DFT results

* AgCuCdGeSe3S (space group P1, #1): SOGGA mixing enthalpy with respect to I-4 AgCuCdGeSe4 and I-4 AgCuCdGeS4 1.724 meV/atom